When the decomposition step of surface-bound cyclic CCH2CH2CHCHCHCH2CH to cyclic CCCH2CH2CHCHCHCH2 plus adsorbed H on Rh(211) is calculated with RPBE//rev-vdW-DF2 (remark: not checked against measurements), the energy of reaction with all species adsorbed separately is -0.33 eV.
We ran r²SCAN+rVV10//rev-vdW-DF2 on the surface reaction Ru(CH3)Cl(CO)3_ads → RuCl(CO)3_ads + CH3_ads on RuAl(100), Al termination (remark: this method puts whole depositions too far uphill) and found that its energy of reaction with all species adsorbed separately is -0.87 eV.
When the reaction SiH4(g) + NH2* → NH(SiH3)* + H2(g) (exchange with a surface group; the molecule's Si atom gives one of its own H atoms to the leaving group, and takes the surface's) at a surface Al atom on H-passivated AlN(0001), except at the reaction site (0.75 ML H coverage, H on an adjacent Al, 1.00 nm² surface cell) is calculated with rev-vdW-DF2//r²SCAN+rVV10 (remark: not checked against measurements; the surface rearranged as it relaxed), the energy of the separated products relative to the separated reactants is -0.40 eV.
We ran optB88-vdW//rev-vdW-DF2 on the reaction CHCHC(O)CCHC* → CCHC(O)CCHC* + H* on Mo(110) (remark: not checked against measurements) and found that its energy of reaction with all species adsorbed separately is -0.19 eV.
We ran optB88-vdW//r²SCAN+rVV10 on the reaction N-H* + Hf(MeCp)2Me(OMe) → N-Hf(MeCp)2Me* + MeOH (Hf(MeCp)2Me(OMe) = methoxo(methyl)bis(methylcyclopentadienyl)hafnium) on amorphous Si3N4 with 4.3 NH2 and 4.3 NH per nm² (1.16 nm² cell) (remark: not checked against measurements; its edge-sharing tetrahedra may be unusually reactive; one patch of a glass that a learned potential made; the slab has a lower form) and found that its reaction energy to the adsorbed products, relative to the separated reactants is -0.61 eV, its reaction energy between isolated reactants and isolated products is -0.28 eV and its gaseous product desorption energy is 0.33 eV.
We ran rev-vdW-DF2 on r²SCAN+rVV10 geometries on the reaction P-O + NH3 → P-NH2 + H-O of one molecule with one P-O bond in phosphorus-doped oxide (PSG) with 1 P per 8 Si (Si32P4O74 cell) (search over bonds of this kind, lowest result) (remark: the same calculation in r2SCAN+rVV10 missed its lab check on reaction energies; the glass is a bond-switching model) and found that its reaction energy ΔE referenced to the isolated molecule and the bare glass, negative if favorable is -0.40 eV.
When the reaction Si-CH3 + H2O → Si-OH + CH4 of one molecule with one Si-CH3 bond in hydrogenated amorphous SiC with 42 atomic percent hydrogen (simulated as Si40C44H60) (single typical site, bond length 1.89 Å, first shell of target Si: 4 C, of leaving C: 3 H and 1 Si, angles to the bond at C: 104°, 109°, 122°) is calculated with r²SCAN+rVV10 (remark: this method missed its lab check on reaction energies; the glass is a bond-switching model), the E(reacted glass) + E(gas-phase by-product) − E(pristine glass) − E(gas-phase reactant) is -1.32 eV.
We ran r²SCAN+rVV10 on the etch step (*Ge)GeH3 + H(g) → *Ge• + GeH4(g) (H• breaking the last Ge-Ge back bond; once the site has reacted with 2 H2) on (111)-oriented germanium in which every top surface atom carries one H atom (in-plane cell area of 1.25 nm²) (remark: not checked against measurements; may include the relief of strain in an etched pit) and found that its ΔE_rxn with reactants and products at infinite separation is -1.72 eV, its ΔE_rxn from isolated reactants to adsorbed products (before desorption) is -1.97 eV and its E_des of the gaseous product is 0.25 eV.
We ran optB88-vdW//rev-vdW-DF2 on the splitting of adsorbed SiCl2N(C(CH3)(NCH3))(CH3) into surface-bound SiCl2 and N,N'-dimethylacetamidinate fragments on the CoSi2(111) face terminated by silicon (Me-amd: N,N'-dimethylacetamidinate) (remark: not checked against measurements) and found that its energy of reaction with all species adsorbed separately is 0.45 eV.
When the etch step *CoCl2 + *Cl → CoCl3(g) (the Co is an adatom, and takes Cl from the terrace) on (0001) surface of cobalt carrying 7.1 Cl per nm² on the terrace (cell area 0.84 nm²) is calculated with rev-vdW-DF2//r²SCAN+rVV10 (remark: not checked against measurements), the surface reaction energy before product desorption is 0.00 eV and the ΔE_reaction (product adsorbed, most stable form found) is -0.67 eV.
When the reaction Hf(NMe2)4 → C8H23HfN4* + H* (by C-H scission; Hf(NMe2)4 = tetrakis(dimethylamido)hafnium) at a full inhibitor layer of trimethoxy(propyl)silane (bound by Si(nPr)(OMe)3 → SiC5H13O2* + CH3O*; 1.3 per nm²) on bare C54-TiSi2(001) (1.57 nm² cell) is calculated with optB88-vdW//r²SCAN+rVV10 (remark: not checked against measurements; the slab has a lower form), the reaction energy to the adsorbed products, relative to the separated reactants is -0.16 eV.
When the reaction HCl* + O* → OH* + Cl* on Al-terminated γ-TiAl(110) is calculated with optB88-vdW//rev-vdW-DF2 (remark: not checked against measurements), the energy of reaction with all species adsorbed separately is -0.25 eV.
We ran optB88-vdW//r²SCAN+rVV10 on the reaction [C4H10O3P]* + Mo(CO)6 → [C4H10O3P]Mo(CO)5* + CO at a full inhibitor layer of butylphosphonic acid (bound by BuPO3H2 + OH* → PC4H10O3* + H2O; 3.4 per nm²) on amorphous SiO2 with 4.1 OH per nm² (1.45 nm² cell) (remark: not checked against measurements; one patch of a glass that a learned potential made; the slab has a lower form) and found that its reaction energy to the adsorbed products, relative to the separated reactants is 0.29 eV.
When the reaction B-N + H2O → B-OH + H-N of one molecule with one B-N bond in amorphous SiBCN with 8% H (modelled as Si28B24N54C8H10) (at one 1.44 Å bond picked for a low product, with the attacked B bonded to 2 N and 1 C, and the leaving N to 1 H and 2 B at angles of 104° and 114° to the bond) is calculated with r²SCAN on r²SCAN+rVV10 geometries (remark: the same calculation in r2SCAN+rVV10 missed its lab check on reaction energies; the glass is a bond-switching model; this glass's gap and easiest reactions may be those of defects), the reaction energy ΔE referenced to the isolated molecule and the bare glass, negative if favorable is -2.10 eV.
We ran ωB97M-V//r²SCAN+rVV10 on the etch step F2(g) → F (on 1 Hf and 1 O) + F (on 2 Hf) (F2 breaking its F-F bond) on uncovered monoclinic HfO2 (001) (cell area 1.06 nm²) (remark: not checked against measurements; the surface is metastable, as it has a lower form) and found that its reaction energy ΔE_r from the isolated reactants to the product is -3.99 eV.
When surface decomposition of CH3O* to HCHO* + H* on the Si termination of NiSi2(111) is calculated with RPBE//rev-vdW-DF2 (remark: not checked against measurements), the energy of reaction with all species adsorbed separately is 0.82 eV.